DFT results

- In5AlAs2Sb4 in Pm, neutral Sb-on-In antisite (site 3 of 5), 24-atom cell: r2SCAN+D3(BJ)-ATM calculated HOMO-LUMO gap 0.000 eV
- (11-20) Sc2C surface in No. 164, 9.9-Å-thick slab: PBEsol WF 3.05 eV
- ScCoNiGe2 in No. 119, neutral antisite scandium on the germanium sublattice, 25-atom supercell: PBEsol+DMFT max. long-lived d moment (PM state) 0.415 Bohr magnetons, maximum instantaneous local moment of a d shell 1.426 Bohr magnetons
- skutterudite SrPt4Ge12, silicon-for-germanium substitution, 1 of 24 replaced: HSE06 ΔE_sub -0.07 eV
- RhNi2Zn3 in P4/mmm, (101) surface, 11.0 Å film: PBEsol D(E) averaged from about 0.2 eV below to about 0.2 eV above E_F 0.530 states/eV per atom
- Sr2PtI in P21/m: HSE06 D(E) averaged from about 0.4 eV below to about 0.4 eV above E_F 0.331 states/eV per atom
- In5GaAs4Sb2 in No. 156, tin-for-arsenic substitution (site 1 of 4), 1 of 12 replaced: r²SCAN calculated HOMO-LUMO gap 0.000 eV
- Hf3Zr2MnGaSb2 in Amm2: HSE06 atomic volume 21.5 Å^3/atom
- (11-20) Zr2InN surface in No. 166, 6.5-Å-thick slab: PBEsol D(E) averaged from about 0.2 eV below to about 0.2 eV above E_F 0.626 states/eV per atom
- (110) HfCrRuAl surface in No. 216, 19.8-Å-thick slab: PBEsol surface energy γ 2.47 J/m²
- TiCo4Au in F-43m, Nb substituting for Ti, 1 in 4: r²SCAN (remark: doubtful) D(E) averaged from about 0.4 eV below to about 0.4 eV above E_F 0.945 states/eV per atom, spin polarization near E_F -53.47 %, maximum local spin moment 1.815 Bohr magnetons
- Cs2CuBrCl6 in I4/mmm, (100) surface, 7.5 Å film: SG4 (remark: doubtful: it includes the strain energy of another functional's geometry) surface energy γ 0.07 J/m²
- ZrWTi3C5 in No. 160, lutetium-for-zirconium substitution, 1 of 4 replaced: r²SCAN lattice constant a 3.118 angstrom, cell length c 38.36 angstrom, ⟨d⟩ from the doped site to its 6 NNs 2.323 angstrom, ΔV_atom/V_atom 0.322 %
- BaNiSi2 in No. 11: PBEsol D(E) averaged from about 0.4 eV below to about 0.4 eV above E_F 0.608 states/eV per atom
- (001) orthorhombic BiMnO3 surface, 8.1-Å-thick slab: r²SCAN average nearest-neighbor distance ⟨d_NN⟩ 1.983 angstrom, extent of the slab's atomic coordinates along the surface normal 7.197 angstrom, smallest interatomic separation 1.861 angstrom
- La2IrNi4Sb3 in No. 115: r²SCAN D(E) averaged from about 0.4 eV below to about 0.4 eV above E_F 0.871 states/eV per atom
- InB3N4 in P3m1: HSE12s calculated E_g 1.14 eV
- TaMoSi in No. 189, manganese-for-molybdenum substitution, 1 of 9 replaced: r²SCAN lattice constant a 6.867 angstrom, cell length c 3.310 angstrom, ⟨d⟩ from the doped site to its 4 NNs 2.434 angstrom, ΔV_atom/V_atom -1.304 %
- Cs2SrMgBr6 in No. 225: MACE-MPA-0+D3(BJ) (machine-learned potential) formation energy per atom -2.12 eV per atom
- (100) Pb2FeTaO6 surface in No. 87, 11.2-Å-thick slab: r2SCAN+rVV10 (remark: not the ground state) maximum local spin moment 3.911 Bohr magnetons
- Y3O in No. 167, fluorine-for-oxygen substitution, 1 of 8 replaced: SevenNet-0 (machine-learned potential) ΔE_sub 1.28 eV
- In3GaPAs3 in P1, Ge substituting for As (next to 4 In), 1 in 12: r²SCAN calculated HOMO-LUMO gap 0.000 eV
- (100) Nb2PdSi2 surface in No. 127, 15.9-Å-thick slab: HSE06 (remark: doubtful: it includes the strain energy of another functional's geometry) surface energy γ 2.57 J/m²
- Y5SnS4 in I4/m, C substituting for S, 1 in 12: r²SCAN D(E) averaged from about 0.4 eV below to about 0.4 eV above E_F 0.319 states/eV per atom